{"compound": "CdMnTi2O6", "space_group": "R3", "system": "-0.75% equibiaxial strain in (0001)", "method": "MACE-MPA-0 (machine-learned potential)", "energy relative to the unstrained structure [meV per atom]": 1.397, "average in-plane normal stress (+ tensile, − compressive) [GPa]": -2.539}
{"compound": "GeSi5N8", "space_group": "Pm", "system": "-1% equibiaxial strain in (001)", "method": "MACE-MPA-0+D3(BJ) (machine-learned potential)", "V/N [Å3/atom]": 10.6}
{"compound": "FePd6Ag", "space_group": "P4/mmm", "method": "PET-OMat-S (machine-learned potential)", "compression modulus [GPa]": 145}
{"compound": "TiTa3O8", "space_group": "P2/m", "method": "PBEsol", "average distance from the Ta site to its 6 nearest neighbors [Å]": 2.036}